Q: What does r²SCAN give for Rb2PdCdHgCl8 (space group Cm)?
A: The Hg–neighbour distance averaged over the 2 closest atoms is 2.366 angstrom and the Cd–neighbour distance averaged over the 2 closest atoms is 2.428 angstrom.